First-principles data

Crystal	Symmetry	Method	Remark	Result
BaHgUBr6	P-31c	r2SCAN+rVV10	-	average Bader charge of Ba 1.59 e; average Bader charge of Hg 0.03 e; average Bader charge of U 2.21 e; average Bader charge of Br -0.64 e
Sr4CuAg3	Pmm2	DFT-r2SCAN	-	ω_p 4.14 eV; root-mean-square Fermi velocity 5.73 ×10⁵ m/s; resistivity–mean free path product (ρλ) 18.4 ×10⁻¹⁶ Ω m²; ħω_p,min 3.35 eV; largest intraband plasma frequency 4.87 eV; ρλ product along the best axis 14.1 ×10⁻¹⁶ Ω m²
La2I5	P21/m	r2SCAN+rVV10	-	hull distance 0.0 meV atom⁻¹; cohesive energy 3.97 eV per atom; theoretical density 5.41 g/cm3; spin-orbit-corrected formation energy per atom -1.711 eV per atom
Pd9Sn2Sb	P4/mmm	DFT-r2SCAN	-	Sb 5s orbital occupancy per atom 1.6; centre of gravity of the occupied Sb 5s states with respect to the Fermi energy -10.15 eV; Sb 5p orbital occupancy per atom 3.0; centre of gravity of the occupied Sb 5p states with respect to the Fermi energy -5.13 eV
C18H14FNO2	P-1	r2SCAN+rVV10	-	density-of-states mass of conduction electrons 8.6 m_e; effective density of states for electrons at room temperature 6.3e+20 per cm³; CB1–CB2 separation 0.05 eV; m_h* 5.0 m_e; hole density-of-states effective mass 5.9 m_e; 300 K effective density of valence-band states N_V 3.6e+20 per cm³
Ca2Ni4GaSn3	P-4m2	DFT-r2SCAN	-	theoretical density 6.51 g/cm3
YZrNi4Ga2	P-6m2	DFT-r2SCAN	-	volume-normalized absorption cross section of a small nanosphere in water (400–700 nm) 18 μm²/μm³; volume-normalized absorption cross section of a small nanosphere in water (700–1350 nm) 6.0 μm²/μm³
K2NaPaSe4	P2/m	r2SCAN+rVV10	-	principal component of the electric field gradient at the sodium site 0.26 ×10²¹ V/m²; Na-site field-gradient asymmetry parameter 0.93; Na quadrupolar coupling constant C_Q (absolute value) 0.659 MHz; highest-frequency Na NQR line 0.374 MHz; principal component of the electric field gradient at the protactinium site -24.8 ×10²¹ V/m²; Pa-site field-gradient asymmetry parameter 0.91
Sr3P2O2S6	P-3m1	DFT-r2SCAN	-	dE_g/dP -69.6 meV/GPa; theoretical derivative of the band gap with respect to ln V 2.62 eV; theoretical logarithmic volume derivative of the minimum direct bandgap 2.62 eV; B 37.7 GPa
MgCu5Zn2	P4/mmm	DFT-r2SCAN	-	C11 199 GPa; C12 41.4 GPa; C13 118 GPa; C33 120 GPa; C44 92.6 GPa; C66 20.2 GPa
MgInAl	C2/m	DFT-r2SCAN	-	color coordinate L* 95; CIELAB a* (+ red, − green) 0.00; b* value 0.00; CIELAB chroma 1
K3Ag2Br7	I4/mmm	r2SCAN+rVV10	-	ω_p 2.42 eV; root-mean-square Fermi velocity 6.35 ×10⁵ m/s; resistivity–mean free path product (ρλ) 53.6 ×10⁻¹⁶ Ω m²; ħω_p,min 0.31 eV; largest intraband plasma frequency 2.96 eV; ρλ product along the best axis 35.9 ×10⁻¹⁶ Ω m²
FrGdZnPo3	Cmcm	r2SCAN+rVV10	-	maximum spin moment within an atomic sphere 7.04 Bohr magnetons; stabilization energy of the best altermagnetic state over the best competing magnetic state -1.4 meV per magnetic atom
ZrMn6Si6	P6/mmm	DFT-r2SCAN	-	Zr 4d orbital occupancy per atom 3.3; centre of gravity of the occupied Zr 4d states with respect to the Fermi energy -2.95 eV; Mn 3d orbital occupancy per atom 5.9; centre of gravity of the occupied Mn 3d states with respect to the Fermi energy -2.28 eV; Si 3p orbital occupancy per atom 2.9; centre of gravity of the occupied Si 3p states with respect to the Fermi energy -4.01 eV
LaMn5P3	Cmcm	DFT-r2SCAN	-	La 5d orbital occupancy per atom 2.3; centre of gravity of the occupied La 5d states with respect to the Fermi energy -3.09 eV; La 4f orbital occupancy per atom 0.2; centre of gravity of the occupied La 4f states with respect to the Fermi energy -1.99 eV; Mn 3d orbital occupancy per atom 5.8; centre of gravity of the occupied Mn 3d states with respect to the Fermi energy -2.82 eV
Na4IrSbO6	C2	DFT-r2SCAN	-	energy separation ΔE to the next valence band 0.03 eV
Y3MoO7	C2221	r2SCAN+U	-	net magnetization 0.09 μB/atom
Mg4SnS6	Cc	DFT-r2SCAN	-	hull distance 109 meV atom⁻¹; cohesive energy 3.77 eV per atom; theoretical density 2.66 g/cm3; spin-orbit-corrected formation energy per atom -1.244 eV per atom
Mg2RhAl6	P-3m1	DFT-r2SCAN	-	Fermi-level DOS projected onto Rh 4d orbitals (per eV per Rh atom) 0.36; Fermi-level DOS projected onto Al 3p orbitals (per eV per Al atom) 0.25
Ni5Al	C2/m	DFT-r2SCAN	metallic, and in good metals electrons carry most of the heat	bulk/shear modulus ratio 2.17; speed of sound (longitudinal) 6.35 km/s; v_t 3.39 km/s; Debye sound velocity v_D 3.79 km/s; Debye characteristic temperature 510 K; minimum lattice thermal conductivity 1.5 W/m-K
Sc2AgAl	Fm-3m	DFT-r2SCAN	-	ω_p 3.51 eV; root-mean-square Fermi velocity 4.10 ×10⁵ m/s; resistivity–mean free path product (ρλ) 17.1 ×10⁻¹⁶ Ω m²
YRhIn4Ga	P4/mmm	DFT-r2SCAN	-	principal component of the electric field gradient at the gallium site 4.60 ×10²¹ V/m²; Ga-site field-gradient asymmetry parameter 0.00; Ga quadrupolar coupling constant C_Q (absolute value) 19.0 MHz; highest-frequency Ga NQR line 9.52 MHz
V4FePt5	P4/mmm	DFT-r2SCAN	-	distance between the nearest vanadium and platinum atoms 2.67 angstrom; closest Fe–Fe contact distance 2.69 angstrom; closest Pt–Pt contact distance 2.69 angstrom; closest V–V contact distance 2.69 angstrom
C6H9Cl3N2O5Sn	P-1	r2SCAN+rVV10	-	hull distance 133 meV atom⁻¹; cohesive energy 4.52 eV per atom; theoretical density 2.14 g/cm3; spin-orbit-corrected formation energy per atom -0.728 eV per atom